DFT results

Q: What does HSE06 on r2SCAN geometries give for a Zn atom (neighbours O at 1.97, 2.09, 2.13 and 2.16 Å; H at 1.65 Å; nearest metal Zn at 3.03 Å; 1.65 Å from the defect) at an O vacancy holding one H (charge +1; as H on metal; the missing O was bonded to 2 Ga and 1 Zn; nearest metals Zn at 2.2 Å, Ga at 2.2 Å, Ga at 2.4 Å, Zn at 2.8 Å and Ga at 3.2 Å) in amorphous InGaZnO4 (remark: such values missed their lab check; a learned potential made the glass)?
A: The ⁶⁷Zn quadrupole coupling constant (C_Q) is -8.4 MHz and the η (EFG) is 0.43.